Cd5SeS4 (Cmc21) was studied in r2SCAN+rVV10, where its magnetic moment equals 0.00 μB/atom.
Mg4ZnSe5 (Cmc2_1, no. 36) (temperature: 900, bands: hse06, carriers: holes, doping: 19) was studied in r2SCAN's bands fitted to HSE06's (with spin-orbit coupling), where its SOC-included HSE06 gap of the input bands equals 3.31 eV.
The (0001) surface of Y3Cu2Ga (P-3m1) was studied in r2SCAN meta-GGA, where its work function φ equals 2.95 eV.
AcNiZn2 (Pnma, no. 62) was studied in r2SCAN meta-GGA, where its incompressibility equals 67 GPa.
Within r2SCAN+rVV10, Sn3Se3S (P2_1/m, no. 11) is found to have a mean atomic volume of 26.2 A^3/atom.
CuSbTe2 (Pnma) was studied in r2SCAN+rVV10, where its mean atomic volume equals 28.6 A^3/atom.
La4PtTe3 (Cmmm, no. 65) was studied in r2SCAN meta-GGA, where its enthalpy of formation equals -1.68 eV per atom.
CdAlSbTe (R3m, no. 160) (temperature: 300) was studied in Boltzmann equation in PET-MAD, on a structure that the potential relaxed and DFT didn't, where its relative coherence contribution to the lattice thermal conductivity at 300 K (BTE, machine-learned potential) equals 0.61 %, its fractional four-phonon scattering rate Γ4/Γ_tot of heat-carrying phonons at 300 K from the Boltzmann transport equation (BTE) using an ML interatomic potential equals 19.5 %, its mean free path above which phonons carry half of the heat at 300 K (Boltzmann transport, machine-learned potential) equals 68.1 nm, its κph(300 K) along a from Boltzmann transport with a machine-learned force field equals 9.23 W/m·K, its lattice contribution to the thermal conductivity along b at 300 K (Boltzmann transport, ML interatomic potential) equals 9.23 W/m·K and its lattice thermal conductivity along the c axis at 300 K (BTE, MLIP) equals 6.72 W/m·K.
Within r2SCAN meta-GGA, Pr6OsO12 (R-3, no. 148) (remark: 4f levels left out) is found to have a calculated band gap of 0.32 eV.
Within r2SCAN meta-GGA, BaZnIn (Pnma, no. 62) is found to have an enthalpy of formation of -0.42 eV per atom.
NaAgGa2O4 (Pc, no. 7) (temperature: 300) was studied in Boltzmann equation in r2SCAN, where its average κL at 300 K (BTE, r2SCAN) equals 3.05 W/m·K, its smallest principal value of the lattice thermal conductivity tensor at 300 K from the Boltzmann transport equation with r²SCAN equals 2.68 W/m·K, its ratio of maximum to minimum directional lattice thermal conductivity at 300 K from the Boltzmann transport equation with the r2SCAN functional equals 1.24, its mean relative phonon linewidth at 300 K (r2SCAN) equals 3.0 % and its off-diagonal share of κ_lat at 300 K with the r2SCAN meta-GGA equals 10.79 %.
beta-hafnium molybdate was studied in G0W0@r2SCAN (with r2SCAN's spin-orbit coupling added), where its calculated direct QP gap (G₀W₀+SOC) equals 4.92 eV and its calculated difference between the direct and fundamental band gaps (G0W0+SOC) equals 0.10 eV.
Within r2SCAN meta-GGA, PrPa2O6 (P-3m1, no. 164) (remark: 4f moments left out; the magnetic order is undecided) is found to have a magnetic moment of 0.11 μB/atom.
strontium orthoplumbate (Sr2PbO4) (Pbam, no. 55) was studied in r2SCAN meta-GGA, where its mass density equals 6.75 g/cm³, its formation energy ΔEcp relative to the most competing phases equals -41 meV atom⁻¹ and its cohesive energy (E_coh) equals 4.81 eV per atom.
RbDy2Cl7 (Pnma, no. 62) was studied in r2SCAN+rVV10, where its incompressibility equals 24 GPa.
Ba5In4Te4S7 (Imm2, no. 44) was studied in r2SCAN meta-GGA, where its aa component of the lattice thermal conductivity tensor at 300 K (BTE with r2SCAN force constants) equals 1.94 W/m·K, its κL along b at 300 K (r2SCAN, phonon BTE) equals 0.65 W/m·K, its lattice thermal conductivity along [001] at 300 K obtained by solving the BTE with r2SCAN force constants equals 0.88 W/m·K, its MFP below which phonons contribute 50% of κ_lat at 300 K (r²SCAN, BTE) equals 15.0 nm, its isotopically pure average lattice thermal conductivity at 300 K (r2SCAN, BTE) equals 1.17 W/m·K and its Γ_4ph/Γ_total of heat-carrying phonons at 300 K (r2SCAN, BTE) equals 13.0 %.
Within Boltzmann equation in r2SCAN, monoclinic ScOF (P21/c) is found to have a relative coherence contribution to the lattice thermal conductivity at 300 K (BTE, r2SCAN) of 7.00 %, a ratio of maximum to minimum directional lattice thermal conductivity at 300 K from the Boltzmann transport equation with the r2SCAN functional of 1.45, a smallest principal value of the lattice thermal conductivity tensor at 300 K from the Boltzmann transport equation with r²SCAN of 6.48 W/m·K, a r2SCAN Boltzmann-equation mean phonon linewidth relative to frequency at 300 K of 1.90 % and an isotropic average of the lattice thermal conductivity at 300 K at the r2SCAN level of 8.02 W/m·K.
Within r2SCAN+U, CaLaFeSnO6 (Pc) is found to have a G-modulus of 81 GPa and a Young's modulus of 211 GPa.
Ca2ZrO4 (Pbam, no. 55) was studied in r2SCAN+rVV10, where its mass density equals 4.26 g/cm³, its formation energy ΔEcp relative to the most competing phases equals -6 meV atom⁻¹ and its cohesive energy (E_coh) equals 6.67 eV per atom.
Cs2HgTe (Fm-3m) was studied in r2SCAN+rVV10, where its G-modulus equals 7 GPa and its Young's modulus equals 19 GPa.
BaTi4Se8 (R-3m, no. 166) was studied in r2SCAN+rVV10, where its mass density equals 4.54 g/cm³, its formation energy ΔEcp relative to the most competing phases equals 22 meV atom⁻¹, its cohesive energy (E_coh) equals 4.84 eV per atom and its electronic DOS g(EF) equals 0.55 per eV per atom.
Within r2SCAN meta-GGA, BaZn2(PO4)2 (P21/c) is found to have a mass density of 3.96 g/cm³, a formation energy ΔEcp relative to the most competing phases of -35 meV atom⁻¹ and a cohesive energy (E_coh) of 5.16 eV per atom.
Within r2SCAN meta-GGA, CaZr2Pd9 (P4/mmm, no. 123) is found to have a magnetic moment of 0.00 μB/atom.
Ca2Bi2O2Se3 (C2/m) was studied in rev-vdW-DF2, where its mean atomic volume equals 22.9 A^3/atom.
Within r2SCAN+rVV10, LaAgZnAs2 (11-20) (P3m1, no. 156) is found to have a surface energy per unit area of 0.92 J/m².
Within r2SCAN, Reuss's bound at 300 K, ScNi6Ge4 (R-3m, no. 166) is found to have a bulk modulus in the Reuss approximation at T = 300 K from the r2SCAN meta-GGA of 152.7 GPa.
Within r2SCAN meta-GGA, ZrMn4Si2 (P42/mnm) is found to have a mass density of 6.14 g/cm³, a formation energy ΔEcp relative to the most competing phases of 39 meV atom⁻¹, a cohesive energy (E_coh) of 4.44 eV per atom and an electronic DOS g(EF) of 0.49 per eV per atom.
Within r2SCAN, with independent particles, Mg14ZnBi (P-6m2, no. 187) is found to have an extinction coefficient k of the film at 193 nm of 1.54 and a refractive index n of the film at 193 nm of 0.15.
Within Boltzmann equation in the hybrid HSE06, AgCd2InS4 (Cm, no. 8) is found to have a relative coherence contribution to the lattice thermal conductivity at 300 K (BTE, HSE06) of 4.21 %, a max/min LTC anisotropy at 300 K (DFT-HSE06 + BTE) of 1.36, a lattice thermal conductivity along the least conductive direction at 300 K (BTE, HSE06) of 1.95 W/m·K, a mean ratio of phonon linewidth to phonon frequency at 300 K from the Boltzmann equation with HSE06 force constants of 2.35 % and a Tr(κph)/3 at 300 K at the HSE06 level of 2.22 W/m·K.
Within r2SCAN meta-GGA, K2CdSnO4 (C2) is found to have an incompressibility of 40 GPa.
stannite CuZn2InSe4 was studied in HSE06+D3, where its calculated band gap equals 1.59 eV.
IrBi2 (P2_1/c, no. 14) was studied in r2SCAN+rVV10, where its Drude plasma frequency for E ∥ a equals 1.01 eV, its ωp (E ∥ b) equals 1.28 eV, its c-axis plasma energy ħω_p equals 1.27 eV and its ωp (maximum over directions) equals 1.29 eV.